Task: estimate the HSE06 on r2SCAN geometries result for an In atom (bonded to 5 O; 2.94 Å from the defect) at interstitial H (charge -1; as H on metal; nearest metals In at 1.7 Å, Ga at 2.9 Å, In at 2.9 Å, Ga at 3.4 Å and Ga at 3.5 Å) in InGaZnO4 in a low-density amorphous state at 5.53 g/cm³ (remark: such values missed their lab check, which had only other elements; a learned potential made the glass; usually not the lowest form at this charge; includes a lasting rearrangement of the glass).
Answer: ¹¹⁵In NQCC (C_Q) -203 MHz